| Formula | System | Method | Remark | Result |
|---|---|---|---|---|
| amorphous phase of Sc₂O₃ | one Ar atom, at one cell's bottleneck, centred 2.05 Å from the nearest atom of the undisturbed glass, closest contact Ar to O 2.46 Å | transition-state theory on r2SCAN+rVV10 | not checked against measurements; a learned potential made the glass; bonds of the glass change; the gas only turns or shifts at the saddle; a lower path may be missing; uncertain by an order of magnitude or more; a real film may be far more permeable | base-10 logarithm of the gas permeability of that cell in mol/(m·s·Pa) at 25 °C in the dilute limit -92.4; base-10 logarithm of the gas permeability of that cell in mol/(m·s·Pa) at 200 °C in the dilute limit -63.6; base-10 logarithm of the gas permeability of that cell in mol/(m·s·Pa) at 400 °C in the dilute limit -48.9 |
| amorphous ZrSiO4 | one Ne atom | transition-state theory on r2SCAN+rVV10 | not checked against measurements; a learned potential made the glass; uncertain by an order of magnitude or more; a real film may be far more permeable | log10 permeability in mol/(m s Pa) at 25 °C (dilute-gas limit, median of 5 cells) -34.2; log10 permeability in mol/(m s Pa) at 200 °C (dilute-gas limit, median of 5 cells) -26.6; log10 permeability in mol/(m s Pa) at 400 °C (dilute-gas limit, median of 5 cells) -22.8; log10 permeability in mol/(m s Pa) at 900 °C (dilute-gas limit, median of 5 cells) -18.9 |
| amorphous phase of GeS₂ | one Ne atom, at one cell's bottleneck, in a ring of 9 Ge and 8 S atoms, centred 2.4 Å from the nearest atom of the undisturbed glass, closest contact Ne to S 2.84 Å | transition-state theory on r2SCAN+rVV10 | not checked against measurements; a learned potential made the glass; the top is approximate, as no saddle converged; uncertain by an order of magnitude or more; a real film may be far more permeable | base-10 logarithm of the gas permeability of that cell in mol/(m·s·Pa) at 25 °C in the dilute limit -18.0; base-10 logarithm of the gas permeability of that cell in mol/(m·s·Pa) at 200 °C in the dilute limit -16.4; base-10 logarithm of the gas permeability of that cell in mol/(m·s·Pa) at 400 °C in the dilute limit -15.5 |
| amorphous phase of CaMgSi₂O₆ | one triplet O2 molecule | transition-state theory on rev-vdW-DF2 on r2SCAN+rVV10 geometries | not checked against measurements; a learned potential made the glass; the search can miss sites where the gas takes an electron or reacts; uncertain by an order of magnitude or more; a real film may be far more permeable; in some cells a lower path may be missing, or what the saddle joins is unconfirmed, or one of the path's saddles is unconfirmed, so the barrier may be too low, or the top is approximate, as no saddle converged | log10 permeability in mol/(m s Pa) at 25 °C (dilute-gas limit, median of 5 cells) -44.6; log10 permeability in mol/(m s Pa) at 200 °C (dilute-gas limit, median of 5 cells) -33.8; log10 permeability in mol/(m s Pa) at 400 °C (dilute-gas limit, median of 5 cells) -28.3; log10 permeability in mol/(m s Pa) at 900 °C (dilute-gas limit, median of 5 cells) -22.6 |
| amorphous phase of MgSiO₃ | one He atom, at one cell's bottleneck, in a ring of 1 Mg, 4 Si and 5 O atoms, centred 1.71 Å from the nearest atom of the undisturbed glass, closest contact He to O 2.12 Å | transition-state theory on r2SCAN+rVV10 | not checked against measurements; a learned potential made the glass; uncertain by an order of magnitude or more; a real film may be far more permeable | base-10 logarithm of the gas permeability of that cell in mol/(m·s·Pa) at 25 °C in the dilute limit -30.9; base-10 logarithm of the gas permeability of that cell in mol/(m·s·Pa) at 200 °C in the dilute limit -24.4; base-10 logarithm of the gas permeability of that cell in mol/(m·s·Pa) at 400 °C in the dilute limit -21.2; base-10 logarithm of the gas permeability of that cell in mol/(m·s·Pa) at 900 °C in the dilute limit -17.8 |